Crystal, Space group, Functional, Difference between the lowest direct and fundamental band gaps (E_dir − Eg) in DD-r2SCANH [eV]
cubic SrSnO3, #221, DD-r2SCANH with spin-orbit coupling, 0.80